Computed values

[DFT-PBE] Na3Ba2SrP3 (Amm2) (remark: doubtful: it includes the strain energy of another functional's geometry): mixing enthalpy with respect to P-62m NaSrP and P-62m NaBaP = 2.497 meV per atom